Calculated properties

At the PET-MAD-S 1.6 (machine-learned potential) level, a sheet of GeTe (+1.5% biaxial strain in its plane) (remark: doubtful: it relaxed to a cell whose proportions differ from the given one's by over 8%) shows an elastic strain energy of 2.761 meV/atom and a mean in-plane 2D stress (positive = tensile) of 0.593 N/m.
According to Stillinger-Weber (force field), CdZnS2 (P3m1) (uniaxial [0001] strain of +2%) has an elastic strain energy of 2.753 meV/atom and a uniaxial stress (tension positive) of 1.917 GPa.
According to MACE-MPA-0 (machine-learned potential), W2MoO9 (Cmmm) (uniaxial [001] strain of +0.75%) has an elastic strain energy of 1.343 meV/atom and a uniaxial stress (tension positive) of 3.628 GPa.
At the LAK level, HZO (Cmmm) (+3% [001] uniaxial strain, lateral dimensions fixed) shows an elastic strain energy of 15.41 meV/atom and a uniaxial stress (tension positive) of 13.13 GPa.
According to SCAN, In3NPAs (Imm2) (+6.75% shear strain between [010] and [001]) has an elastic strain energy of 13.90 meV/atom and a shear stress of 2.902 GPa.
According to EAM (force field), Ta2WMo2 (Fmmm) (+1.5% biaxial strain parallel to (001)) has an elastic strain energy of 8.946 meV/atom and an average in-plane stress (σxx + σyy)/2 (tensile > 0) of 5.622 GPa.
According to LDA, SnHfSiO6 (P2) (+1.5% uniaxial strain along [010]) has an elastic strain energy of 0.497 meV/atom and a uniaxial stress (tension positive) of 0.579 GPa.
At the LDA level, SnGeSe2 (Pm) (+3.6% shear deformation between [001] and [010]) shows an elastic strain energy of 1.355 meV/atom and a shear stress of 0.494 GPa.
At the PBE+D3(BJ) level, NbW3S3Se5 (Cm) (uniaxial [001] strain of -1.5%) shows an elastic strain energy of 2.572 meV/atom and a uniaxial stress (tension positive) of -2.939 GPa.
At the PET-OMAD-S (machine-learned potential) level, YIn2Cu3O6 (C2/m) (-1.2% uniaxial strain along [001]) shows an elastic strain energy of 0.608 meV/atom and a uniaxial stress (tension positive) of -1.189 GPa.
According to AM05, Li6SiWTe8 (P-42m) (+1.6% biaxial strain parallel to (001)) has an elastic strain energy of 0.905 meV/atom and an average in-plane stress (σxx + σyy)/2 (tensile > 0) of 0.251 GPa.
At the PET-OMAD-S (machine-learned potential) level, GeTi3O8 (R3m) (+1.2% biaxial strain parallel to (0001)) shows an elastic strain energy of 2.408 meV/atom and an average in-plane stress (σxx + σyy)/2 (tensile > 0) of 1.392 GPa.
According to GFN1-xTB (tight binding), W2MoS6 (P3m1) (-3% biaxial strain parallel to (0001)) (remark: doubtful: it relaxed to a cell whose proportions differ from the given one's by over 8%) has an elastic strain energy of 22.76 meV/atom and an average in-plane stress (σxx + σyy)/2 (tensile > 0) of -7.522 GPa.
According to MACE-MPA-0 (machine-learned potential), NaZn2Ge2 (I4/mmm) (uniaxial [001] strain of +1%) has an elastic strain energy of 0.335 meV/atom and a uniaxial stress (tension positive) of 0.540 GPa.
At the LDA level, sinoite (disilicon dinitride oxide) (uniaxial [100] strain of -2.4%) shows an elastic strain energy of 5.935 meV/atom and a uniaxial stress (tension positive) of -6.426 GPa.
At the PBEsol level, MgZn7O8 (P3m1) (-3% biaxial strain in the (0001) plane, other dimensions held) (remark: doubtful) shows an elastic strain energy of 23.59 meV/atom.